DFT results

Task: estimate the MGGAC result for the (110) facet of cubic NbNiCuAl (F-43m) (film thickness 8.5 Å).
Answer: theoretical E_gap 0.0 eV

Experimentally, bulk ZrSi2 (Cmcm) has a band gap of 0 eV (metallic, no gap).
Q: What does HSE06 give for the (100) facet of C49 ZrSi2 (film thickness 5.5 Å)?
A: The theoretical E_gap is 0.0 eV.

Q: What does mBEEF give for the (001) facet of tetragonal Ag8In (I4/mmm) (film thickness 8.3 Å)?
A: The theoretical E_gap is 0.0 eV.

Q: What does HSE06 give for RbAlF2Cl2 (P4/mmm)?
A: The theoretical E_gap is 6.5 eV.

Task: estimate the r2SCAN result for the (110) facet of tetragonal Zr2NbIn (P4/mmm) (film thickness 5.0 Å).
Answer: theoretical E_gap 0.0 eV

Q: What does HISS give for the (11-20) facet of hexagonal SrHOI (P63mc) (film thickness 6.3 Å)?
A: The theoretical E_gap is 5.2 eV.

Q: What does PBEsol give for CuZnBi (F-43m)?
A: The theoretical E_gap is 0.0 eV.

Task: estimate the sX-LDA result for trigonal In2Al2P3As (P3m1).
Answer: theoretical E_gap 1.6 eV

Q: What does HISS give for tetragonal Sr2RuCuO6 (I4/m)?
A: The theoretical E_gap is 0.0 eV.

Task: estimate the HSE06 result for a (10-11) film of Ti3In2 (about 8 Å thick ({411} on the underlying cubic axes), with Al for the outermost In).
Answer: theoretical E_gap 0.0 eV

Task: estimate the SG4 result for rhombohedral Mg2ZrTiO6 (R3).
Answer: theoretical E_gap 3.7 eV

Q: What does HISS give for rhombohedral LaOH (R-3m)?
A: The theoretical E_gap is 4.6 eV.

Task: estimate the r2SCAN result for Hf6Ti6Al3In (Fmm2).
Answer: theoretical E_gap 0.0 eV

Q: What does HSE03 give for the (010) surface of Ga2Al3As5 (Cm) (4.0 Å film)?
A: The theoretical E_gap is 2.3 eV.

Task: estimate the HSE06 result for monoclinic Sn2HfF8 (C2/m).
Answer: theoretical E_gap 5.1 eV

Task: estimate the optB86b-vdW result for monoclinic GaAl2P2Sb (Cm).
Answer: theoretical E_gap 0.8 eV